a-Ta2O5, reaction Ta-O + HBr → Ta-Br + H-O of one molecule with one Ta-O bond, at one 2.01 Å bond picked for a low transition state, with the attacked Ta bonded to 5 O, and the leaving O to 3 Ta at angles of 100° and 141° to the bond, with the molecule beside it, before it reacts by r2SCAN+rVV10 (remark: a learned potential made the glass) => Bader charge on Ta at the site of attack 2.91 e, AIM charge on the departing oxygen atom -1.27 e, Bader charge of the molecule-derived Br -0.15 e, q_Bader(transferred H) 0.22 e